First-principles data

r2SCAN meta-GGA run on amorphous InGaZnO4, O atom (bonded to 1 Ga and 3 Zn; 3.43 Å from the defect) at interstitial H (charge -1; as H on metal; nearest metals Zn at 1.7 Å, In at 1.9 Å, Zn at 2.6 Å, Zn at 3.4 Å and Ga at 3.4 Å) (remark: not checked against measurements; a learned potential made the glass; usually not the lowest form at this charge; without the cell's charged background, about 0.2 eV higher per unit of positive charge; with the core hole its sign may differ) finished: initial-state O 1s binding-energy shift (relative to its element's mean in the defect-free film) = 0.23 eV, initial-state O 1s binding-energy shift (relative to the same atom without the defect) = 0.17 eV